Computed values

formula & symmetry & functional & result \\
\hline
Ta3Mo5C4N4 & Pmm2 & r²SCAN & V/N 10.5 Å3/atom \\
MgHg2 & P6222 & r²SCAN & density 10.73 g/cc; energy relative to the most stable decomposition products 20 meV/atom; atomisation energy per atom 1.01 eV per atom; density of states at the Fermi energy 0.33 per eV per atom \\
Nd$_3$SrTe$_4$ & R$\bar{3}$m, no. 166 & r2SCAN, for the best-conducting or the mean polarisation & lowest plasmon energy (best-conducting or mean polarization) 1.91 eV \\
Zn$_4$Au$_3$Rb$_3$ & P$\bar{3}$m1, no. 164 & the Boltzmann equation for a metal (r2SCAN, scaled by Ziman's formula, with PBEsol's spin-orbit correction) & phonon contribution to the resistivity at 77 K from Ziman's formula with the r2SCAN functional and any spin-orbit coupling (SOC) correction 5.05 μΩ-cm \\